{"compound": "SnGeTe2(010) slab", "space_group": "Cm", "system": "8.6 Å film", "method": "r²SCAN", "computed smallest direct gap [eV]": 0.726}
{"compound": "Zr2LiSb3", "space_group": "P-4m2", "method": "GGA-PBEsol", "density of states within about 0.4 eV of the Fermi level [states/eV per atom]": 0.541}
{"compound": "Cu3Ni2(001) slab", "space_group": "C2/m", "system": "4.0 Å film", "method": "GGA-PBEsol", "work function [eV]": 4.69}
{"compound": "TiZn4SiO8", "space_group": "F-43m", "method": "GGA-PBEsol", "hole mass (harmonic mean over directions) [m_e]": 1.200, "shear modulus (Hill average) [GPa]": 60.14, "Young's modulus (Hill average) [GPa]": 163.0, "elastic constant C11 [GPa]": 246.8, "elastic constant C12 [GPa]": 158.3, "elastic constant C44 [GPa]": 73.90}
{"compound": "CuPt-ordered InGaP2", "space_group": "R3m", "system": "Si substituting for In, 1 in 7", "method": "GGA-PBEsol", "lattice constant a [Å]": 3.971, "lattice constant c [Å]": 19.54, "mean distance from the doped site to its 4 nearest neighbours [Å]": 2.276, "change in volume per atom [%]": -2.028}
{"compound": "AlGaSb2", "space_group": "R3m", "system": "neutral Ga(Al) defect, 28-atom cell", "method": "HSE06@PBE", "computed widest gap near the Fermi level [eV]": 0.776, "computed gap between filled and empty levels [eV]": 0.776}
{"compound": "rock-salt HfC", "space_group": "Fm-3m", "system": "(001) surface, 9.2 Å film", "method": "GGA-PBEsol", "mean distance to the nearest neighbour [Å]": 2.261, "distance between the film's outermost nuclei [Å]": 6.940, "shortest distance between two atoms [Å]": 2.220}
{"compound": "LaTe2", "space_group": "Pma2", "system": "(100) surface, 11.3 Å film", "method": "MS2", "remark": "doubtful: it includes the strain energy of another functional's geometry", "surface energy [J/m2]": 0.72}
{"compound": "Al12As9SbP2", "space_group": "Pm", "method": "GGA-PBE", "volume [Å³/atom]": 23.5}
{"compound": "TiSnS4", "space_group": "P2/m", "system": "sheet, 1 layer", "method": "PBE+D3(BJ)", "ionization energy [eV]": 6.31}
{"compound": "IrAl(11-20) slab", "space_group": "R-3m", "system": "4.2 Å film", "method": "LDA", "mean distance to the nearest neighbour [Å]": 2.564, "distance between the film's outermost nuclei [Å]": 2.914, "shortest distance between two atoms [Å]": 2.537}
{"compound": "CuCo", "space_group": "P-6m2", "method": "GGA-PBE", "density of states within about 0.2 eV of the Fermi level [states/eV per atom]": 0.966, "mean Fermi velocity [10⁵ m/s]": 3.278, "spin polarisation near the Fermi level [%]": -65.18, "largest spin moment on one atom [μB]": 1.698}